Simulation summary

Compound  Theory  Remark  0 K thermochemical limit for the reaction [eV]
gas-phase dissociative ionization e⁻ + AlMe3(NHMe2) → AlMe3 + HNMe2⁺ + 2 e⁻  PBE0-D3(BJ)//ωB97X-D3(BJ)  not checked against measurements  9.20